DFT results

Crystal, Symmetry, experiment, Theory, Result
manganese gallium nitride, "Cmcm, No. 63", -, r2SCAN, mass per unit volume 6.72 g cm⁻³; cohesive energy of the solid 3.87 eV atom⁻¹; DOS at the Fermi level 0.293 per eV per atom
NaPd₃P₆, "C2/c, No. 15", -, PBEsol, mass per unit volume 5.25 g cm⁻³
CeSc₈Ge₂S₈, "P2/m, No. 10", -, r2SCAN, mass per unit volume 3.86 g cm⁻³; cohesive energy of the solid 5.49 eV atom⁻¹; DOS at the Fermi level 0.367 per eV per atom
HoPd₂Ge, "Pnma, No. 62", -, r2SCAN, mass per unit volume 10.41 g cm⁻³; ΔE vs. competing phases -8 meV/atom; DOS at the Fermi level 0.30 per eV per atom
Zr₂FeAl₃, "P6₃/mmc, No. 194", -, r2SCAN, mass per unit volume 5.20 g cm⁻³; cohesive energy of the solid 4.98 eV atom⁻¹; DOS at the Fermi level 0.59 per eV per atom
Ta₇Se₂S, "Cm, No. 8", -, r2SCAN, mass per unit volume 12.67 g cm⁻³; ΔE vs. competing phases 48 meV/atom; cohesive energy of the solid 6.87 eV atom⁻¹; DOS at the Fermi level 0.45 per eV per atom
NbNF, "P4/mmm, No. 123", -, r2SCAN, mass per unit volume 5.75 g cm⁻³; ΔE vs. competing phases 32 meV/atom; cohesive energy of the solid 6.09 eV atom⁻¹; DOS at the Fermi level 0.34 per eV per atom
KIn(SH)₄, "I4̄, No. 82", -, r2SCAN+rVV10, mass per unit volume 2.32 g cm⁻³; ΔE vs. competing phases 3 meV/atom; cohesive energy of the solid 3.09 eV atom⁻¹
Rb₂HfO₂(O₂), "C2/c, No. 15", -, r2SCAN, mass per unit volume 5.48 g cm⁻³; ΔE vs. competing phases 24 meV/atom; cohesive energy of the solid 5.08 eV atom⁻¹
InPS₄, "I4̄, No. 82", "density = 3.177 g/cm³ (tetragonal, calculated from X-ray cell)", r2SCAN+rVV10, mass per unit volume 3.15 g cm⁻³; ΔE vs. competing phases 1 meV/atom; cohesive energy of the solid 3.56 eV atom⁻¹
Al₁₆P₈I₁₃Br₁₁, "P1, No. 1", -, r2SCAN, mass per unit volume 3.58 g cm⁻³; ΔE vs. competing phases 41 meV/atom; cohesive energy of the solid 3.28 eV atom⁻¹
Sr₄Al₂Sb₂Te₃, "P6₃/mmc, No. 194", -, r2SCAN+rVV10, mass per unit volume 4.63 g cm⁻³; ΔE vs. competing phases 46 meV/atom; cohesive energy of the solid 3.90 eV atom⁻¹
ThSi, I41/amd, ThSi (Pnma): density = 9.03 g/cm³, r2SCAN+rVV10, mass per unit volume 8.89 g cm⁻³; ΔE vs. competing phases 37 meV/atom; cohesive energy of the solid 6.27 eV atom⁻¹; DOS at the Fermi level 0.56 per eV per atom
Zr₃Ni₂Si₃, "P6̄2m, No. 189", -, r2SCAN, mass per unit volume 6.04 g cm⁻³; ΔE vs. competing phases 241 meV/atom; cohesive energy of the solid 5.76 eV atom⁻¹; DOS at the Fermi level 0.63 per eV per atom
LiNi₁₆IrO₁₈, "Cm, No. 8", -, r2SCAN+U, mass per unit volume 7.14 g cm⁻³; ΔE vs. competing phases 38 meV/atom
HfTa₂C₃, "P6₃mc, No. 186", -, r2SCAN, mass per unit volume 13.87 g cm⁻³; ΔE vs. competing phases 6 meV/atom; cohesive energy of the solid 8.37 eV atom⁻¹; DOS at the Fermi level 0.09 per eV per atom